First-principles data

When the gas-phase protolysis Hf(CH3O)2(OH)2 + H2O → Hf(CH3O)(OH)3 + CH3OH is calculated with transition-state theory with Eckart tunneling on PW6B95-D3(BJ)//ωB97X-D3(BJ) (remark: the same calculation in ωB97M-V missed its lab check on rates; overstated, as the saddle lies below the reactants), the common logarithm of the high-pressure limiting rate coefficient in cm³ molecule⁻¹ s⁻¹ at 100 °C is -14.2, the common logarithm of the high-pressure limiting rate coefficient in cm³ molecule⁻¹ s⁻¹ at 200 °C is -14.2, the common logarithm of the high-pressure limiting rate coefficient in cm³ molecule⁻¹ s⁻¹ at 300 °C is -14.1 and the common logarithm of the high-pressure limiting rate coefficient in cm³ molecule⁻¹ s⁻¹ at 400 °C is -14.1.
When the gas-phase oxidative addition Mo(EtCp)2 + HCl → MoH(EtCp)2Cl is calculated with transition-state theory with Eckart tunneling on PW6B95-D3(BJ)//ωB97X-D3(BJ) (remark: the same calculation in ωB97M-V missed its lab check on rates; needs a change of spin, so may be far slower; may be far slower at low pressure), the log10 of the high-pressure rate constant k∞ (cm³ molecule⁻¹ s⁻¹) on the triplet potential energy surface at T = 100 °C is -13.3, the log10 of the high-pressure rate constant k∞ (cm³ molecule⁻¹ s⁻¹) on the triplet potential energy surface at T = 200 °C is -13.3, the log10 of the high-pressure rate constant k∞ (cm³ molecule⁻¹ s⁻¹) on the triplet potential energy surface at T = 300 °C is -13.3 and the log10 of the high-pressure rate constant k∞ (cm³ molecule⁻¹ s⁻¹) on the triplet potential energy surface at T = 400 °C is -13.3.
We ran transition-state theory with Eckart tunneling on PBE0-D3(BJ)//ωB97X-D3(BJ) on the gas-phase ligand exchange Mo(CH2CHCH2)Cp(CO)2 + Al(CH3)2Cl → MoCpCl(CO)2 + Al(CH2CHCH2)(CH3)2 (remark: not checked against measurements; one step's saddle wasn't found in DFT) and found that its common logarithm of the high-pressure limiting rate coefficient in cm³ molecule⁻¹ s⁻¹ at 100 °C is -33.2, its common logarithm of the high-pressure limiting rate coefficient in cm³ molecule⁻¹ s⁻¹ at 200 °C is -27.9, its common logarithm of the high-pressure limiting rate coefficient in cm³ molecule⁻¹ s⁻¹ at 300 °C is -24.8 and its common logarithm of the high-pressure limiting rate coefficient in cm³ molecule⁻¹ s⁻¹ at 400 °C is -23.2.
When the ligand redistribution SiH(OCH3)3(g) + SiH4(g) → SiH2(OCH3)2(g) + SiH3OCH3(g) is calculated with transition-state theory with Eckart tunneling on r2SCAN-D4//ωB97X-D3(BJ) (remark: not checked against measurements; part of the path wasn't followed, so the barrier may be higher), the common logarithm of the high-pressure limiting rate coefficient in cm³ molecule⁻¹ s⁻¹ at 100 °C is -28.7, the common logarithm of the high-pressure limiting rate coefficient in cm³ molecule⁻¹ s⁻¹ at 200 °C is -25.6, the common logarithm of the high-pressure limiting rate coefficient in cm³ molecule⁻¹ s⁻¹ at 300 °C is -23.5 and the common logarithm of the high-pressure limiting rate coefficient in cm³ molecule⁻¹ s⁻¹ at 400 °C is -22.0.